NiPd (Cmcm); r²SCAN; nickel site moment 0.95 Bohr magnetons; palladium site moment 0.24 Bohr magnetons
Co3OF5 (P-1); HSE06; magnitude of the largest Co magnetic moment within atomic spheres 2.86 Bohr magnetons; magnitude of the largest O magnetic moment within atomic spheres 0.36 Bohr magnetons
CaGa4 (I4/mmm, no. 139); r²SCAN; computed band gap 0.0 eV
LaYRh2In4 (Amm2, no. 38); r²SCAN (remark: metallic, and in good metals electrons carry most of the heat); B/G 3.07; longitudinal sound velocity 3.94 km/s; shear wave velocity 1.88 km/s; Debye velocity 2.11 km/s; θ_Debye 223 K; κL,min 0.54 W/m-K
La4Rh7Sb6 (Im-3m, no. 229); r²SCAN; optical dielectric constant (real part, 633 nm) 0.56; dielectric loss factor ε″ at 633 nm wavelength 15
Eu(OH)Br·2H2O (P4/nmm); HSE06; computed band gap 3.4 eV
Fe6CoIr5 (Immm); r²SCAN; saturation magnetisation μ_0M_s 1.94 T; degree of spin polarisation at the Fermi energy -78 %
PdCu3Al4 (P4/mmm, no. 123); r²SCAN; reflectivity for light of wavelength 450 nm 67 %; reflectivity for light of wavelength 550 nm 71 %; reflectivity for light of wavelength 633 nm 69 %; reflectivity for light of wavelength 650 nm 69 %
Sr2EuReO6 (C2/m, no. 12); r²SCAN; europium site moment 6.28 Bohr magnetons; rhenium site moment 0.72 Bohr magnetons
TiMnPtGa (F-43m, no. 216); r²SCAN; Ti 3d electron count per atom (filled states) 2.9; occupied Ti 3d band center relative to the Fermi level -2.47 eV; Mn 3d electron count per atom (filled states) 5.7; occupied Mn 3d band center relative to the Fermi level -2.66 eV; Pt 5d electron count per atom (filled states) 8.9; occupied Pt 5d band center relative to the Fermi level -4.67 eV
Mn2NiAl (I-4m2, no. 119); r²SCAN; Mn 3d electron count per atom (filled states) 5.7; occupied Mn 3d band center relative to the Fermi level -3.20 eV; Ni 3d electron count per atom (filled states) 8.9; occupied Ni 3d band center relative to the Fermi level -2.42 eV; Al 3p electron count per atom (filled states) 2.8; occupied Al 3p band center relative to the Fermi level -3.74 eV
Sc2ZrPd5 (Pbam, no. 55); r²SCAN; perceptual lightness L* 75; redness (a*) 0.00; b* coordinate in CIELAB colour space 3; metric chroma C*ab 3